Calculations on Hf substituting for Mo in Mo3Ir (Pm-3n, No. 223) (8.33% Hf substitution) with r2SCAN+D3(BJ)-ATM (remark: doubtful) yield an electronic density of states near the Fermi level (within about 0.4 eV) of 1.037 states/eV per atom.
With DFT-r2SCAN, we obtain for ZrMoN (101) (P4/nmm, No. 129) (t_film = 11.8 Å) a specific surface energy of 3.29 J m⁻².
Calculations on HfH2Se2 (C2/m) with DFT-HSE06 yield a heat of formation of -0.92 eV per atom.
Calculations on a neutral In antisite on the As site in In3PAsSb (P-4m2, No. 115) (24-atom supercell) with Hartree-Fock yield a largest local magnetic moment (spin contribution) of 0.000 μ_B.
Calculations on SrPtTeO6 (P312, No. 149) with DFT-PBEsol yield a hole effective mass mh* harmonically averaged over directions of 2.651 m0, a G_Hill of 45.94 GPa, a Young's modulus (Voigt–Reuss–Hill average) of 120.2 GPa, an elastic stiffness c11 of 218.7 GPa and an elastic stiffness c12 of 114.0 GPa.
Calculations on Sc6Ru4Ir (Imm2, No. 44) with DFT-r2SCAN yield a transverse acoustic velocity vT in polycrystalline form of 2.385 km/s and a Debye temperature derived from elastic moduli of 306.5 K.
Calculations on ZrNb2N (101) (P4/nmm, No. 129) (t_film = 9.4 Å) with DFT (LDA) (remark: doubtful: it includes the strain energy of another functional's geometry) yield a specific surface energy of 2.86 J m⁻².
Calculations on a neutral Zn antisite on the Co site (next to 4 Co and 6 Zn) in CaCo5Zn7 (C2, No. 5) (26 atoms per supercell, pure elements as reference) with DFT-r2SCAN yield a formation energy E_f of -0.22 eV.